First-principles data

According to HSE06 ΔSCF on r2SCAN+rVV10 geometries, an F atom (bonded to Al of the surface; 2.2 Å above the adsorbate-free surface's top heavy atom) of reacted WF6 (split into F4W (on Al and O) and 2 × F (on Al)) on bare α-Al2O3(0001) (coverage 0.73 per nm²) (remark: its lab check passed, but had no case like this; other products may be lower) has a F 1s core-level binding energy (CLBE, from the surface's pre-adsorption vacuum level, aligned to one measured peak) of 688.85 eV.
At the HSE06 ΔSCF on r2SCAN+rVV10 geometries level, a surface F atom (bonded to 2 Hf; 3.0 Å below the adsorbate-free surface's top heavy atom) beside intact adsorbed acetylacetone (enol) on fluorinated monoclinic HfO₂(1̄11) surface (18.3 F/nm²) (at a coverage of 0.76/nm²) (remark: its lab check passed, but had no case like this; the surface is metastable, as it has a lower form; a bond of the surface opens) shows a F 1s core-level binding energy (CLBE, from the surface's pre-adsorption vacuum level, aligned to one measured peak) of 693.43 eV.